- β-ZrF4(-111), reaction Zr(NMe2)2* + F* + HNMe2(g) → Zr(NMe2)3* + HF(g) at a top Zr atom (originally bonded to 6 F), 1.80 nm² cell: rev-vdW-DF2//r²SCAN+rVV10 (remark: not checked against measurements; a state may be metastable) reaction energy of the ligand's uptake 1.28 eV